Calculated properties

[r2SCAN] amorphous-phase InGaZnO4, Ga atom (bonded to 5 O; 3.03 Å from the defect) at interstitial H (charge +1; as a hydroxyl; nearest metals Ga at 2.6 Å, In at 2.7 Å, In at 2.7 Å, Ga at 3.0 Å and Zn at 3.4 Å) (remark: not checked against measurements; a learned potential made the glass; includes a lasting rearrangement of the glass; without the cell's charged background, about 0.2 eV higher per unit of positive charge; with the core hole its sign may differ): initial-state Ga 1s core-level binding energy shift relative to the Ga average in the defect-free film = 0.31 eV, initial-state Ga 1s core-level binding energy shift relative to the same atom in the defect-free structure = -0.18 eV
[r2SCAN] amorphous Ga-Zn oxide (Ga:Zn = 2:1), Ga atom (bonded to 4 O; 3.12 Å from the defect) at an O vacancy (charge +2; the missing O was bonded to 3 Ga; nearest metals Ga at 2.0 Å, Ga at 2.5 Å, Ga at 3.1 Å, Ga at 3.5 Å and Ga at 3.5 Å) (remark: not checked against measurements; a learned potential made the glass; without the cell's charged background, about 0.2 eV higher per unit of positive charge; with the core hole its sign may differ): initial-state Ga 1s core-level binding energy shift relative to the Ga average in the defect-free film = 0.60 eV, initial-state Ga 1s core-level binding energy shift relative to the same atom in the defect-free structure = 0.16 eV
[r2SCAN] amorphous mixed oxide of indium, gallium and zinc in the atomic proportions 2:3:1, Ga atom (bonded to 5 O; 3.10 Å from the defect) at an O vacancy holding two H (charge +2; as one H on metal and a hydroxyl; the missing O was bonded to 1 In and 2 Ga; nearest metals Ga at 1.9 Å, In at 1.9 Å, Ga at 3.1 Å, Ga at 3.2 Å and Ga at 3.6 Å) (remark: not checked against measurements; a learned potential made the glass; includes a lasting rearrangement of the glass; without the cell's charged background, about 0.2 eV higher per unit of positive charge; with the core hole its sign may differ): initial-state Ga 1s core-level binding energy shift relative to the Ga average in the defect-free film = 0.38 eV, initial-state Ga 1s core-level binding energy shift relative to the same atom in the defect-free structure = 0.05 eV
[r2SCAN] amorphous-phase Ga2O3, Ga atom (bonded to 4 O; 3.11 Å from the defect) at interstitial H (charge +1; as a hydroxyl; nearest metals Ga at 2.4 Å, Ga at 2.7 Å, Ga at 3.1 Å, Ga at 3.3 Å and Ga at 3.3 Å) (remark: not checked against measurements; a learned potential made the glass; without the cell's charged background, about 0.2 eV higher per unit of positive charge; with the core hole its sign may differ): initial-state Ga 1s core-level binding energy shift relative to the Ga average in the defect-free film = -0.14 eV, initial-state Ga 1s core-level binding energy shift relative to the same atom in the defect-free structure = 0.09 eV